Calculated properties

formula; system; functional; remark; energy of the transition state relative to the gas-phase reactant [eV]
reaction Ru(acac)2(CO)2* → Ru(acac)2(CO)* + CO* on Ru(0001) precovered with 3.8 NH per nm²; 1.59 nm² cell, acac: acetylacetonate; rev-vdW-DF2; "this method missed its lab check on clean surfaces' barriers; any barrier to entering the layer is left out"; -2.17
SiH(CH₃)₃* → SiH(CH₃)₂* + CH₃* on Mo(110) precovered with 10.7 F atoms/nm²; surface cell area 1.12 nm²; RPBE//rev-vdW-DF2; "the layer has a lower arrangement that the search missed; the layer rearranges into a higher form than its reference, and a lower one may exist; only an estimate, as no saddle converged"; 1.76
the reaction Ir(CH2CHCHCH2)(Cp)* → Ir(CH2CHCHCH2)* + (Cp)* on Ir(111) precovered with 5.6 NH per nm²; 1.61 nm² cell; optB88-vdW//rev-vdW-DF2; "the same calculation in rev-vdW-DF2 missed its lab check on clean surfaces' barriers; the layer has a lower arrangement that the search missed; counts from the reactant's rearranged layer; the top may be too high, as its layer is in a higher form than the reactant's; the search may have missed a lower arrangement of the layer; DFT didn't follow the whole path"; 1.22
reaction Rh(C2H4)2(acac)* → Rh(C2H4)(acac)* + C2H4* on Rh(111) precovered with 10.2 O per nm²; 1.57 nm² cell, acac: acetylacetonate; rev-vdW-DF2; "this method missed its lab check on clean surfaces' barriers; any barrier to entering the layer is left out"; -0.42